{"compound": "rock-salt HfN", "space_group": "Fm-3m, #225", "system": "r2SCAN structure", "method": "HSE06 + Boltzmann transport with a constant mean free path", "remark": "the same calculation in r2SCAN missed its lab check", "Hall carrier density at 295 K from the absolute value of the average Hall coefficient [×10²² cm⁻³]": 5.29, "μ_Hall/ℓ (T = 295 K, MFP ℓ in nm) [cm²/Vs]": 1.78}
{"compound": "tetragonal CdHf2", "space_group": "I4/mmm, #139", "system": "r2SCAN structure", "method": "LAK + Boltzmann transport with a constant mean free path", "remark": "the same calculation in r2SCAN missed its lab check", "Hall carrier density at 295 K from the absolute value of the average Hall coefficient [×10²² cm⁻³]": 1.05, "μ_Hall/ℓ (T = 295 K, MFP ℓ in nm) [cm²/Vs]": 2.98}
{"compound": "orthorhombic Ni4LaSi", "space_group": "Cmmm, #65", "system": "r2SCAN structure, axes c < a < b", "method": "r²SCAN+SOC + Boltzmann transport with a constant mean free path", "remark": "the same calculation in r2SCAN missed its lab check", "Hall carrier density at 295 K from the absolute value of the average Hall coefficient [×10²² cm⁻³]": 6.10, "μ_Hall/ℓ (T = 295 K, MFP ℓ in nm) [cm²/Vs]": 0.813}
{"compound": "cubic SnPd2Li", "space_group": "Fm-3m, #225", "system": "r2SCAN structure", "method": "HSE06 + Boltzmann transport with a constant mean free path", "remark": "the same calculation in r2SCAN missed its lab check; the lattice has imaginary phonons at 295 K in one or more functionals", "Hall carrier density at 295 K from the absolute value of the average Hall coefficient [×10²² cm⁻³]": 103, "μ_Hall/ℓ (T = 295 K, MFP ℓ in nm) [cm²/Vs]": 0.0732}